Task: estimate the r2SCAN result for HfV3Ga2N2 in P3m1.
Answer: formation energy from the elements -0.89 eV/atom